| Crystal | Case | Method | Remark | ⁴⁵Sc HFC principal component A<sub>ii</sub> (smallest by absolute value) [MHz] | Eigenvalue of the hyperfine matrix A(⁴⁵Sc) with the middle absolute value [MHz] | Largest-magnitude principal value of the ⁴⁵Sc hyperfine tensor [MHz] | ⁴⁵Sc contact hyperfine coupling due to core spin polarization [MHz] |
|---|---|---|---|---|---|---|---|
| AlN | Sc<sub>Al</sub>–O<sub>N</sub> complex, charge 0, spin 1/2, about C1 symmetry, nucleus: Sc with 3 N at 2.02 to 2.13 Å and 1 O at 2.14 Å, part of the defect and with the most spin | HSE06 hybrid DFT | transition-metal guests' couplings missed their lab check; the orbital term is left out, and may be large | 51.4 | 66.5 | 169 | -50.1 |